At the rVV10 level, trigonal Ge2Ga2Te5 (P-3m1) (3 GPa) shows a cell length a of 4.136 Å, a c-axis length of 16.18 Å, a D_calc of 6.394 g/cm^3, an average nearest-neighbor distance of 2.854 Å, a shortest bond length from Ge to its first coordination sphere of 2.913 Å and a longest Ge bond length in the first coordination shell of 2.977 Å.